DFT results

Within GGA-PBE, V_Si⁰ (site 2 of 3) in C4 Si3 Ta1 (P3m1, #156) (32-atom cell) is found to have an average outward movement of the atoms coordinating the defect site of 0.198 angstrom and a largest displacement of a host atom of 0.219 angstrom.
A neutral P-on-As antisite (site 2 of 3) in Al5GaNP2As3 (Cm) (36-atom cell) was studied in r2SCAN meta-GGA, where its average outward movement of the atoms coordinating the defect site equals -0.057 angstrom and its largest displacement of a host atom equals 0.068 angstrom.
Within GGA-PBE, a neutral S-on-Se antisite in Pb3SSeTe (P3m1) (24-atom cell) is found to have an average outward movement of the atoms coordinating the defect site of -0.051 angstrom and a largest displacement of a host atom of 0.058 angstrom.
Within GGA-PBEsol, V_As⁰ (site 2 of 4) in Al5 As7 Ga2 (P1, #1) (28-atom cell) is found to have an average outward movement of the atoms coordinating the defect site of -0.268 angstrom and a largest displacement of a host atom of 0.692 angstrom.
Within r2SCAN meta-GGA, V_N⁰ (next to 3 Si) in N8 Si3 Zr3 (R3, #146) (28-atom cell) is found to have an average outward movement of the atoms coordinating the defect site of 0.055 angstrom and a largest displacement of a host atom of 0.157 angstrom.
Within GGA-PBE, In_Ga⁰ in Al1 As3 Ga1 In1 (Imm2, #44) (30-atom cell) is found to have an average outward movement of the atoms coordinating the defect site of 0.130 angstrom and a largest displacement of a host atom of 0.136 angstrom.
V_Sb⁰ in Na1 Sb1 Te2 (R3̄m, #166) (28-atom cell) was studied in GGA-PBEsol, where its average outward movement of the atoms coordinating the defect site equals 0.054 angstrom and its largest displacement of a host atom equals 0.091 angstrom.
V_Ta⁰ (site 3 of 3) in C3 Nb2 Ta3 Ti1 (Cm, #8) (27-atom cell) was studied in r2SCAN meta-GGA, where its average outward movement of the atoms coordinating the defect site equals 0.095 angstrom and its largest displacement of a host atom equals 0.106 angstrom.
Ga_Te⁰ in ordered In₀.₅Ga₀.₅Te (R3̄m, #166) (28-atom cell) was studied in r2SCAN meta-GGA, where its average outward movement of the atoms coordinating the defect site equals -0.189 angstrom and its largest displacement of a host atom equals 0.207 angstrom.
Within r2SCAN meta-GGA, Sb_As⁰ in As1 In4 P2 Sb1 (R3m, #160) (32-atom cell) is found to have an average outward movement of the atoms coordinating the defect site of 0.112 angstrom and a largest displacement of a host atom of 0.131 angstrom.
Within GGA-PBE, a neutral Ga vacancy (next to 3 As and 1 Sb) in Ga2AsSb (Pmm2) (24-atom cell) is found to have an average outward movement of the atoms coordinating the defect site of -0.341 angstrom and a largest displacement of a host atom of 0.861 angstrom.
Within DFT-LDA, V_S⁰ (next to 4 Zn) in Mg1 S3 Zn2 (P3m1, #156) (under +1% of biaxial strain in the (0001) plane ({111} on the underlying cubic axes), 24-atom cell) is found to have an average outward movement of the atoms coordinating the defect site of -0.196 angstrom and a largest displacement of a host atom of 0.643 angstrom.
Within GGA-PBEsol, Ag_Na⁰ in Ag1 Na1 O1 (I4/mmm, #139) (36-atom cell) is found to have an average outward movement of the atoms coordinating the defect site of -0.028 angstrom and a largest displacement of a host atom of 0.112 angstrom.
V_Re⁰ in hcp rhenium (36-atom cell) was studied in GGA-PBEsol, where its average outward movement of the atoms coordinating the defect site equals -0.024 angstrom and its largest displacement of a host atom equals 0.037 angstrom.
V_Ti⁰ (site 2 of 2) in N4 Ti3 W1 (P3̄m1, #164) (32-atom cell) was studied in DFT-LDA, where its average outward movement of the atoms coordinating the defect site equals 0.091 angstrom and its largest displacement of a host atom equals 0.202 angstrom.
Within GGA-PBEsol, V_Sb⁰ in Br1 Cd1 S2 Sb1 (C2/m, #12) (30-atom cell) is found to have an average outward movement of the atoms coordinating the defect site of 0.064 angstrom and a largest displacement of a host atom of 0.761 angstrom.
A neutral Se-on-W antisite in TaWSe4 (P-6m2) (24-atom cell) was studied in rev-vdW-DF2, where its average outward movement of the atoms coordinating the defect site equals 0.114 angstrom and its largest displacement of a host atom equals 0.182 angstrom.
V_Ti⁰ in Hf1 N3 Ti2 (I4/mmm, #139) (30-atom cell) was studied in GGA-PBEsol, where its average outward movement of the atoms coordinating the defect site equals 0.078 angstrom and its largest displacement of a host atom equals 0.141 angstrom.
Within GGA-PBEsol, V_C⁰ (site 4 of 6) in ordered Sn₀.₅Si₀.₅C (P3m1, #156) (36-atom cell) is found to have an average outward movement of the atoms coordinating the defect site of -0.109 angstrom and a largest displacement of a host atom of 0.146 angstrom.
Si_Co⁰ in Co1 La1 Si1 (P4/nmm, #129) (24-atom cell) was studied in GGA-PBEsol, where its average outward movement of the atoms coordinating the defect site equals 0.106 angstrom and its largest displacement of a host atom equals 0.112 angstrom.
Within GGA-PBEsol, Zn_Mg⁰ (site 2 of 3) in ordered Mg₀.₅Zn₀.₅Se (P3m1, #156) (36-atom cell) is found to have an average outward movement of the atoms coordinating the defect site of -0.093 angstrom and a largest displacement of a host atom of 0.106 angstrom.
V_N⁰ (next to 1 Nb, 4 Ta and 1 Ti) in N5 Nb2 Ta2 Ti1 (I4/mmm, #139) (50-atom cell) was studied in GGA-PBEsol, where its average outward movement of the atoms coordinating the defect site equals -0.109 angstrom and its largest displacement of a host atom equals 0.131 angstrom.
A neutral Hf vacancy in HfTiO4 (P21/m) (24-atom cell) was studied in GGA-PBE, where its average outward movement of the atoms coordinating the defect site equals 0.264 angstrom and its largest displacement of a host atom equals 0.514 angstrom.
Fe_Ni⁰ in Fe2 Ni1 (Immm, #71) (27-atom cell) was studied in GGA-PBEsol, where its average outward movement of the atoms coordinating the defect site equals 0.014 angstrom and its largest displacement of a host atom equals 0.021 angstrom.